DFT (r2SCAN) predicts that Fe2P3Se (space group Pm) has a shortest Fe–P distance of 2.19 angstrom, a NN P–P separation of 2.25 angstrom and a shortest Fe–Se distance of 2.33 angstrom.